| Formula | Symmetry | System | Functional | Result |
|---|---|---|---|---|
| PrNi5Sn | P63/mmc | (10-10) surface | r2SCAN meta-GGA | work function φ 4.24 eV |
| Lu2PdO4 | P21/c | - | r2SCAN meta-GGA | volume 13.2 A^3/atom |